{"compound": "pyrochlore Ta2Cd2O7", "system": "Li_Cd defect, 1 in 8", "method": "PBE", "total magnetic moment per cell [μ_B]": 0.999, "largest local spin magnetic moment μ_spin [μ_B]": 0.660}
{"compound": "AlGa2As3", "space_group": "P3m1, No. 156", "system": "Si_Ga defect (site 1 of 2), 1 in 8", "method": "r²SCAN", "remark": "doubtful", "total magnetic moment per cell [μ_B]": 0.316, "largest local spin magnetic moment μ_spin [μ_B]": 0.030}
{"compound": "SrBaF4", "space_group": "R-3m, No. 166", "system": "Vac_F (q = 0) defect (4-fold site), 24-atom cell", "method": "PBE", "total magnetic moment per cell [μ_B]": 1, "largest local spin magnetic moment μ_spin [μ_B]": 0.030}
{"compound": "Al4GeO8", "space_group": "C2/m, No. 12", "system": "Vac_Al (q = 0) defect (4-fold site), 26-atom cell", "method": "PBEsol+D3(BJ)", "total magnetic moment per cell [μ_B]": 3, "largest local spin magnetic moment μ_spin [μ_B]": 0.561}
{"compound": "Y4Sb2S3", "space_group": "P-6m2, No. 187", "system": "Ge_Sb defect (site 1 of 2), 16.7% Ge", "method": "PBEsol", "remark": "doubtful", "total magnetic moment per cell [μ_B]": 0.258, "largest local spin magnetic moment μ_spin [μ_B]": 0.051}
{"compound": "Ga2NiS4", "system": "Vac_Ni (q = 0) defect in a sheet, 28-atom cell", "method": "LDA+U", "total magnetic moment per cell [μ_B]": 4.08, "largest local spin magnetic moment μ_spin [μ_B]": 1.364}
{"compound": "ZnMgSiO4", "space_group": "I212121, No. 24", "system": "Ga_Zn defect, 1 in 4", "method": "PBEsol", "remark": "doubtful", "total magnetic moment per cell [μ_B]": 0.258, "largest local spin magnetic moment μ_spin [μ_B]": 0.056}
{"compound": "Al4BAs5", "space_group": "R3m, No. 160", "system": "As_Al (q = 0) defect (site 2 of 4), 40-atom cell", "method": "LDA", "remark": "doubtful", "total magnetic moment per cell [μ_B]": 0.316, "largest local spin magnetic moment μ_spin [μ_B]": 0.036}
{"compound": "AlGa3In4N8", "space_group": "Cm, No. 8", "system": "Vac_Ga (q = 0) defect (site 3 of 3), 32-atom cell", "method": "LDA", "remark": "doubtful: the moment doesn't fit the electron count, so bands are partly filled on this k-mesh", "total magnetic moment per cell [μ_B]": 2.82, "largest local spin magnetic moment μ_spin [μ_B]": 0.713}
{"compound": "AlGaP2", "space_group": "P3m1, No. 156", "system": "Si_Ga defect, 1 in 9", "method": "PBE", "remark": "doubtful", "total magnetic moment per cell [μ_B]": 0.185, "largest local spin magnetic moment μ_spin [μ_B]": 0.007}
{"compound": "SnCs2I6 double perovskite", "system": "Vac_Sn (q = 0) defect, 36-atom cell", "method": "PBE", "total magnetic moment per cell [μ_B]": 4, "largest local spin magnetic moment μ_spin [μ_B]": 0.532}
{"compound": "Al3GaP3As", "space_group": "Pmm2, No. 25", "system": "Vac_P (q = 0) defect (site 3 of 3), 32-atom cell", "method": "PBEsol+D3(BJ)", "remark": "doubtful", "total magnetic moment per cell [μ_B]": 0.334, "largest local spin magnetic moment μ_spin [μ_B]": 0.032}
{"compound": "LiKTe", "space_group": "P4/nmm, No. 129", "system": "Co_Li defect, under +1.5% of biaxial strain in the (001) plane, 25% Co", "method": "LDA", "total magnetic moment per cell [μ_B]": 2, "largest local spin magnetic moment μ_spin [μ_B]": 1.631}
{"compound": "Zn3CdO4", "space_group": "Amm2, No. 38", "system": "Cu_Zn defect (site 2 of 2), 8.33% Cu", "method": "PBE", "total magnetic moment per cell [μ_B]": 1, "largest local spin magnetic moment μ_spin [μ_B]": 0.747}
{"compound": "beta-Si3N4", "system": "Vac_Si (q = 0) defect, 28-atom cell", "method": "PBE+D2", "remark": "doubtful: the moment doesn't fit the electron count, so bands are partly filled on this k-mesh", "total magnetic moment per cell [μ_B]": 3.888, "largest local spin magnetic moment μ_spin [μ_B]": 0.628}
{"compound": "antifluorite Li2Se", "system": "As_Se defect, 1 in 16", "method": "revPBE", "total magnetic moment per cell [μ_B]": 1.001, "largest local spin magnetic moment μ_spin [μ_B]": 0.220}
{"compound": "FeInLi2O4", "space_group": "F222, No. 22", "system": "Co_Fe defect, 1 in 4", "method": "PBE", "remark": "doubtful", "total magnetic moment per cell [μ_B]": 3}
{"compound": "Zr2SeTe3", "space_group": "P3m1", "system": "I substituting for Te (site 1 of 3), under -0.5% of biaxial strain in the (0001) plane, 16.7% I", "method": "rev-vdW-DF2", "remark": "doubtful: the moment doesn't fit the electron count, so bands are partly filled on this k-mesh", "total magnetic moment per cell [μ_B]": 0.794, "largest local spin magnetic moment μ_spin [μ_B]": 0.357}
{"compound": "Zn2CdMgO4", "space_group": "Pm, No. 6", "system": "Cu_Zn defect (site 1 of 2), 25% Cu", "method": "BLYP", "total magnetic moment per cell [μ_B]": 1, "largest local spin magnetic moment μ_spin [μ_B]": 0.562}
{"compound": "TlPbPS4", "space_group": "Pnma", "system": "Si substituting for P, 1 in 4", "method": "PBE", "remark": "doubtful", "total magnetic moment per cell [μ_B]": 0.000, "largest local spin magnetic moment μ_spin [μ_B]": 0.000}
{"compound": "rutile-type VF2", "system": "H_i (q = 0) defect, under +0.5% of biaxial strain in the (001) plane, 24-atom cell", "method": "PBE", "total magnetic moment per cell [μ_B]": 23, "largest local spin magnetic moment μ_spin [μ_B]": 3.066}
{"compound": "SnRb2F6", "space_group": "P-3, No. 147", "system": "Vac_Rb (q = 0) defect, 27-atom cell", "method": "SCAN", "total magnetic moment per cell [μ_B]": 1, "largest local spin magnetic moment μ_spin [μ_B]": 0.076}
{"compound": "Nb2YLaO8", "space_group": "C2, No. 5", "system": "Zr_Nb defect (site 2 of 2), 25% Zr", "method": "PBEsol", "total magnetic moment per cell [μ_B]": 0.902, "largest local spin magnetic moment μ_spin [μ_B]": 0.145}
{"compound": "SiGe", "space_group": "P3m1, No. 156", "system": "In_Si defect (site 2 of 4), 1 in 16", "method": "PBE0", "remark": "doubtful", "total magnetic moment per cell [μ_B]": 0.000, "largest local spin magnetic moment μ_spin [μ_B]": 0.000}